r2SCAN+U gives Mn4O7F (space group P2_1, No. 4) a Mn 3d orbital occupancy per atom of 4.8, an E_F-referenced center of mass of the occupied Mn 3d partial DOS of -4.77 eV, an O 2p orbital occupancy per atom of 4.9, an E_F-referenced center of mass of the occupied O 2p partial DOS of -3.92 eV, a F 2p orbital occupancy per atom of 5.6 and an E_F-referenced center of mass of the occupied F 2p partial DOS of -6.00 eV.

r2SCAN meta-GGA gives LaYPt4Sn2 (space group P-6m2, No. 187) an unscreened Drude plasma frequency ħω_p of 4.82 eV, a smallest principal Drude plasma energy ħω_p of 3.21 eV, a lowest plasmon energy of 12.81 eV, a localised surface plasmon Q factor (−ε_1/ε_2) for 633 nm light of 0.17, a solar absorptance of an opaque sample of 43 % and a VLT (10 nm film) of 45 %.

HSE06 hybrid DFT gives Ag3Ni3PtO8 (space group C2/m, No. 12) a calculated single-spin-channel band gap of 2.61 eV.

r2SCAN meta-GGA gives Sr2CuGe2 (space group C2/m, No. 12) a mean interband ε″ (800–2500 nm) of 12.

r2SCAN meta-GGA predicts that Sr2PdZnAl6 (space group R-3, No. 148) has an electronic DOS at the Fermi energy of 0.20 per eV per atom.

r2SCAN meta-GGA gives the Mössbauer hyperfine parameters of 119Sn in SnPO4 (space group C2/m, No. 12) an average isomer shift relative to CaSnO3 or SnO2 of 2.23 mm/s.

r2SCAN meta-GGA gives MnPd5Zn2 (space group I4/mmm, No. 139) a manganese electric field gradient (V_zz) of -0.03 ×10²¹ V/m², a zinc electric field gradient (V_zz) of -0.98 ×10²¹ V/m², an EFG asymmetry parameter η at the Zn site of 0.00, an unsigned quadrupole coupling constant (QCC) of Zn of 2.89 MHz and a position of the highest-frequency peak in the zinc NQR spectrum of 0.867 MHz.

r2SCAN meta-GGA predicts that Co3Ni2Pt4 (space group C2/m) has a cobalt 3d density of states at the Fermi energy per eV per cobalt atom of 0.80, a nickel 3d density of states at the Fermi energy per eV per nickel atom of 0.81 and a platinum 5d density of states at the Fermi energy per eV per platinum atom of 0.36.

r2SCAN meta-GGA predicts that PrRh4B4 (space group P4_2/nmc, No. 137) has an optical reflectivity R at 450 nm of 53 %, an optical reflectivity R at 550 nm of 51 %, an optical reflectivity R at 633 nm of 52 % and an optical reflectivity R at 650 nm of 53 %.

HSE06 hybrid DFT predicts that C12H11NO3 (space group P-1) has a calculated min. direct gap of 4.37 eV and a calculated E_g (with SOC) of 4.23 eV.

r2SCAN+U predicts that ZnFeSnF6 (space group C2) has an electron effective mass of 0.62 m0.

r2SCAN meta-GGA predicts that Ta3Pt2N (space group P4132) has a tantalum 5d density of states at the Fermi energy per eV per tantalum atom of 0.71, a platinum 5d density of states at the Fermi energy per eV per platinum atom of 0.38 and a nitrogen 2p density of states at the Fermi energy per eV per nitrogen atom of 0.088.

HSE06 hybrid DFT predicts that Rb(O2)4 (space group C2/m, No. 12) has a calculated single-spin-channel band gap of 3.34 eV.

r2SCAN meta-GGA predicts that Ti8Al3 (space group C2/m, No. 12) has an E_f of -0.3 eV per atom.

r2SCAN+U+rVV10 shifted to the HSE06 gap gives NaFe2(SO3)2(OH)·H2O (space group P-1, No. 2) a zero-frequency electronic refractive index of 1.72, a high-frequency dielectric constant of 2.97, an index of refraction at 589 nm of 1.75, a double refraction at long wavelengths of 0.098, a birefringence at 589 nm of 0.106 and an Abbe number V_d of 40.

r2SCAN meta-GGA predicts that AgMoTeO6 (space group P-31c) has an electron effective mass of 2.90 m0.